* CoLa2RhSr2 in Amm2, No. 38, 1 + 1 superlattice: SevenNet-l3i5 (machine-learned potential) enthalpy of formation -0.29 eV/atom
* PdPtV6 in Pm-3, No. 200, 1 + 1 superlattice: revTPSS (remark: doubtful: it includes the strain energy of another functional's geometry) enthalpy of formation -0.28 eV/atom
* LaSc3As4 in Cmmm: HSE06 (remark: doubtful: it includes the strain energy of another functional's geometry) enthalpy of formation -1.60 eV/atom
* CdLaSi in I4_1md, No. 109: WC (remark: doubtful: it includes the strain energy of another functional's geometry) enthalpy of formation -0.49 eV/atom
* BaSrAu3Al4As in Pmm2, 1 + 1 superlattice: TM (remark: doubtful: it includes the strain energy of another functional's geometry) enthalpy of formation -0.52 eV/atom
* AgAuPdSe in C2/m, No. 12, 2 + 2 superlattice: PET-OMAD-S (machine-learned potential) enthalpy of formation -0.04 eV/atom
* Pd4Au in Immm: MACE-MPA-0 (machine-learned potential) enthalpy of formation -0.03 eV/atom
* ordered In0.25Al0.5Ga0.25As0.25P0.25Sb0.5 in P1, No. 1, 1 + 1 superlattice: PBEsol enthalpy of formation -0.22 eV/atom
* ordered Mg0.5Zn0.5Se in Cmmm, No. 65, 1 + 1 superlattice: PBEsol enthalpy of formation -0.89 eV/atom
* Zn2Sn2PBi2Sb in P1: SCAN+rVV10 (remark: doubtful: it includes the strain energy of another functional's geometry) enthalpy of formation 0.00 eV/atom
* TaNbN2 in Pbcm, 2 + 2 superlattice: HSE06 enthalpy of formation -1.24 eV/atom
* As2CoMo in P6_3/mmc, No. 194: LDA (remark: doubtful: it includes the strain energy of another functional's geometry) enthalpy of formation -0.36 eV/atom
* ordered CaHf0.5Ti0.5Sb2 in P2_1/m, No. 11, 2 + 2 superlattice: r²SCAN-L (remark: doubtful: it includes the strain energy of another functional's geometry) enthalpy of formation -0.80 eV/atom
* rock-salt gallium monotelluride in Fm-3m, No. 225: r²SCAN+D3(BJ) enthalpy of formation -0.26 eV/atom; vs measured: GaTe (C2/m): formation enthalpy -78 kJ/mol (298 K, calorimetry)
* Cs2LuScTe4 in R-3m, No. 166, 2 + 2 superlattice: HSE06 enthalpy of formation -1.49 eV/atom
* B2IrRhSr in F222, No. 22, 1 + 1 superlattice: PBEsol enthalpy of formation -0.58 eV/atom
* ordered Ta1.5Nb1.5Pt in R-3, No. 148, 2 + 2 superlattice: r2SCAN enthalpy of formation -0.46 eV/atom
* PbRh10Sn in Cmmm, No. 65, 1 + 1 superlattice: PET-OMat-S (machine-learned potential) enthalpy of formation -0.04 eV/atom
* In2SeS in P4/mmm, 1 + 1 superlattice: r2SCAN enthalpy of formation -0.54 eV/atom
* MgMnO8W2 in P-1, No. 2, 2 + 2 superlattice: r²SCAN+rVV10 (remark: not the ground state) enthalpy of formation -2.52 eV/atom
* ordered Hf0.5Zr0.5RhPdAg in Pmmm, No. 47, 1 + 1 superlattice: r2SCAN enthalpy of formation -0.61 eV/atom
* TaV5 in P-3m1, No. 164: PBEsol enthalpy of formation 0.03 eV/atom
* AgPd2Zn in P4/mmm, No. 123: SOGGA11 enthalpy of formation -0.33 eV/atom
* SrCaAu2Zn2 in P21/c, 2 + 2 superlattice: SevenNet-l3i5 (machine-learned potential) enthalpy of formation -0.60 eV/atom
* Cu2LiP2Y in P-3m1, No. 164: r2SCAN enthalpy of formation -0.92 eV/atom
* ordered PdAl0.5Ga0.5 in P4/mmm, No. 123, 2 + 2 superlattice: HSE06 enthalpy of formation -0.90 eV/atom
* La2MgPb in Fm-3m: PBEsol enthalpy of formation -0.38 eV/atom
* AuPdTa5V in Pm, No. 6, 2 + 2 superlattice: PBEsol enthalpy of formation -0.11 eV/atom
* Cu3NiPd2Pt2 in P4/mmm, No. 123, 2 + 2 superlattice: SevenNet-0 (machine-learned potential) enthalpy of formation -0.12 eV/atom
* ordered Hf0.25Zr0.25Ti0.5Se0.5Te1.5 in Pm, No. 6, 1 + 1 superlattice: HSE06+D3(BJ) (remark: doubtful: it includes the strain energy of another functional's geometry) enthalpy of formation -0.99 eV/atom
* Al4Mg4SiZn in Pmmm, No. 47, 1 + 1 superlattice: PBEsol enthalpy of formation 0.03 eV/atom
* ordered Cd0.5Hg0.5SnSe in Pccm, No. 49, 1 + 1 superlattice: PBEsol enthalpy of formation -0.25 eV/atom